DFT (PBEsol) run on CaO4Sb2 (space group I4/mmm, tetragonal), with the lattice vectors of CaIn2O4 (remark: doubtful: two programs disagree under PBEsol) finished: hole mass (harmonic mean over directions) = 1.274 m_e